Calculated properties

When a substitutional Cu impurity at the Ge site in Ge1 La2 Mg1 O6 [R-3, #148] (site fraction 1/4) is calculated with AM05, the net spin moment of the cell is 1 μB and the largest spin moment on one atom is 0.414 μB.
We ran GGA-PBEsol on a substitutional Ir impurity at the Ni site in L12 Ni3Fe (site fraction 1/24) (remark: doubtful) and found that its net spin moment of the cell is 36.95 μB.
When a substitutional Mo impurity at the Ga site in hexagonal InGaO3 (site fraction 1/6) is calculated with r2SCAN+rVV10 (remark: doubtful: the moment doesn't fit the electron count, so bands are partly filled on this k-mesh), the net spin moment of the cell is 2.875 μB and the largest spin moment on one atom is 1.620 μB.
When a substitutional P impurity at the O site (site 3 of 3) in F1 In1 Mo1 O4 [C2/m, #12] (site fraction 1/16) is calculated with r²SCAN, the net spin moment of the cell is 1 μB and the largest spin moment on one atom is 0.452 μB.
When a neutral N interstitial in CaGa2SiN4 [I-42m] (32-atom cell) is calculated with r2SCAN+rVV10, the net spin moment of the cell is 1 μB and the largest spin moment on one atom is 0.355 μB.
We ran mBEEF on a substitutional Hg impurity at the Al site (5-fold site) in Al2 O5 Si1 [Pnnm, #58] (site fraction 1/8) and found that its net spin moment of the cell is 1 μB and its largest spin moment on one atom is 0.268 μB.
We ran GAM on a neutral I-on-Ge antisite in Ge1 I1 K1 O6 [P312, #149] (54-atom simulation cell) (remark: doubtful: the moment doesn't fit the electron count, so bands are partly filled on this k-mesh) and found that its net spin moment of the cell is 0.694 μB and its largest spin moment on one atom is 0.035 μB.
We ran r2SCAN+D3(BJ)-ATM on a neutral Ir-on-K antisite in potassium hexafluoroiridate(IV) [P-3m1, #164] (27-atom simulation cell) and found that its net spin moment of the cell is 1 μB and its largest spin moment on one atom is 0.195 μB.
When a substitutional Fe impurity at the Mo site (next to 4 Mo and 4 W) in ordered W0.25Mo0.75 [Fm-3m, #225] (with 8.33% iron) is calculated with DFT-LDA (remark: doubtful: the moment doesn't fit the electron count, so bands are partly filled on this k-mesh), the net spin moment of the cell is 2.646 μB and the largest spin moment on one atom is 2.053 μB.
We ran DFT-LDA on a substitutional H impurity at the O site (site 3 of 4) in monocalcium aluminate [P21/m, #11] (with 12.5% hydrogen) and found that its net spin moment of the cell is 0.985 μB and its largest spin moment on one atom is 0.090 μB.
When a substitutional Pt impurity at the vanadium site in magnesium orthovanadate [Cmce, #64] (site fraction 1/4) is calculated with r²SCAN, the net spin moment of the cell is 1 μB and the largest spin moment on one atom is 0.372 μB.
When a substitutional S impurity at the I site in Au2 Cs3 I1 [P4/mmm, #123] (site fraction 1/4) is calculated with rMS-RPBEl (remark: doubtful: the moment doesn't fit the electron count, so bands are partly filled on this k-mesh), the net spin moment of the cell is 0.886 μB and the largest spin moment on one atom is 0.429 μB.
When a neutral Hg vacancy (site 1 of 3) in Hg5O4Cl2 [Ibam] (44-atom cell) is calculated with r²SCAN, the net spin moment of the cell is 1.998 μB and the largest spin moment on one atom is 0.191 μB.
We ran r²SCAN on a neutral In-on-Ge antisite in Cd1 Ge1 In2 O6 [R3, #146] (40-atom simulation cell) and found that its net spin moment of the cell is 1 μB and its largest spin moment on one atom is 0.090 μB.
We ran r2SCAN+rVV10 on a substitutional Ga impurity at the Nb site in B-niobium pentoxide (site fraction 1/8) and found that its net spin moment of the cell is 2 μB and its largest spin moment on one atom is 0.794 μB.
We ran AM05 on a substitutional Re impurity at the Ta site in Ba3 O9 Sr1 Ta2 [P-3m1, #164] (site fraction 1/4) and found that its net spin moment of the cell is 2 μB and its largest spin moment on one atom is 1.354 μB.
When a neutral H vacancy in Ca1 Cd1 H1 P1 [P63mc, #186] (32-atom simulation cell) is calculated with r2SCAN+D3(BJ)-ATM, the net spin moment of the cell is 1 μB and the largest spin moment on one atom is 0.113 μB.
When a substitutional Bi impurity at the Se site (site 1 of 3) in Cu1 La3 Se7 Sn1 [P63, #173] (site fraction 1/14) is calculated with PBEsol+U, the net spin moment of the cell is 1 μB and the largest spin moment on one atom is 0.241 μB.
When a neutral H vacancy (site 1 of 3) in H3 I1 Li1 N1 [P21, #4] (24-atom simulation cell) is calculated with TASK, the net spin moment of the cell is 1 μB.
We ran BEEF-vdW on a neutral Zn vacancy (site 3 of 3) in CdZn5O6 [C2/m] (24-atom cell) and found that its net spin moment of the cell is 2 μB and its largest spin moment on one atom is 0.162 μB.
We ran r²SCAN on a substitutional Fe impurity at the Si site (site 1 of 3) in orthorhombic barium disilicide [Pnma, #62] (site fraction 1/32) and found that its net spin moment of the cell is 4 μB and its largest spin moment on one atom is 2.981 μB.
When a substitutional Cl impurity at the O site (site 3 of 4) in shortite Na2Ca2C3O9 (with 2.78% chlorine) is calculated with r²SCAN, the net spin moment of the cell is 1 μB and the largest spin moment on one atom is 0.220 μB.
When Mn substituting for Ti in ilmenite NiTiO3 [R-3] (12.5% Mn) is calculated with vdW-DF-cx (remark: not the ground state), the net spin moment of the cell is 19 μB and the largest spin moment on one atom is 2.739 μB.
We ran r²SCAN on Br substituting for O (4-fold site) in Zr3GeO8 [Fmm2] (1 in 16) and found that its net spin moment of the cell is 0.999 μB and its largest spin moment on one atom is 0.304 μB.
We ran optB86b-vdW on a substitutional Bi impurity at the Ge site in B2 Ca1 Ge1 O6 [R-3, #148] (site fraction 1/4) and found that its net spin moment of the cell is 0.999 μB and its largest spin moment on one atom is 0.181 μB.
We ran BEEF-vdW on a neutral As vacancy (site 3 of 4) in Al4 As4 B3 P3 [R3m, #160] (56-atom simulation cell) and found that its net spin moment of the cell is 1 μB and its largest spin moment on one atom is 0.267 μB.
We ran GAM on a substitutional Zr impurity at the Cu site in CZTSe [I-42m, #121] (site fraction 1/10) (remark: doubtful: the moment doesn't fit the electron count, so bands are partly filled on this k-mesh) and found that its net spin moment of the cell is 0.553 μB and its largest spin moment on one atom is 0.218 μB.
We ran r2SCAN+rVV10 on a substitutional S impurity at the Cl site (2-fold site) in Br1 Cl2 O1 Ta1 [C2/m, #12] (site fraction 1/12) and found that its net spin moment of the cell is 1 μB and its largest spin moment on one atom is 0.709 μB.
When a substitutional S impurity at the Cl site (site 2 of 3) in Cl3 H2 I1 La2 [P3m1, #156] (site fraction 1/12) is calculated with rVV10, the net spin moment of the cell is 0.913 μB and the largest spin moment on one atom is 0.562 μB.
We ran r2SCAN+D3(BJ) on a neutral F interstitial defect in clinopyroxene NaInGe2O6 (40-atom simulation cell) and found that its net spin moment of the cell is 1 μB and its largest spin moment on one atom is 0.723 μB.
We ran BLYP+D3 on a substitutional Cl impurity at the O site (site 3 of 3) in Ge1 O8 S2 [C2/m, #12] (site fraction 1/24) and found that its net spin moment of the cell is 1 μB and its largest spin moment on one atom is 0.377 μB.
We ran HSE on manganese distannide [I4/mcm, #140] (remark: doubtful) and found that its net spin moment of the cell is 26.94 μB.